First-principles data

When hexagonal MoCrCN in #187 (at p = 4 GPa) is calculated with PBEsol, the volume is 8.9 Å³ per atom.
When cubic Mg₄ReGa intermetallic in #216 is calculated with MACE-MPA-0 (machine-learned potential), the elastic constant C11 is 90.35 GPa, the elastic constant C12 is 47.03 GPa and the elastic constant C44 is -0.18 GPa.
When wurtzite Si₀.₅Ge₀.₅ (+1% (0001) biaxial strain) is calculated with LDA, the energy relative to the unstrained cell is 2.635 meV/atom and the mean in-plane stress, positive in tension is 2.020 GPa.
We ran PBE+D3 on InGaP2 in Cm (at 1 GPa) and found that its volume is 23.1 Å³ per atom.